First-principles data

r2SCAN predicts that intermetallic Mn₃Fe₂ (R3̄m) has a shear elastic modulus of 54 GPa and a Young's modulus of 138 GPa.
r²SCAN+rVV10 predicts that Bi₅GePt₃ (P31m) has a shear elastic modulus of 23 GPa and a Young's modulus of 63 GPa.
r2SCAN gives sodium tantalum nitride (Na₂Ta₅N₈) (P2/c) a shear elastic modulus of 114 GPa and a Young's modulus of 280 GPa.
r2SCAN gives δ′-Ti2N (I41/amd) a shear elastic modulus of 115 GPa and a Young's modulus of 287 GPa.